Q: What does DFT (r2SCAN) give for Si: silicon with 1 C and 1 P added, and 3 Si removed, in charge state +1, structure b3ab78?
A: The energy change from the start is -0.62 eV.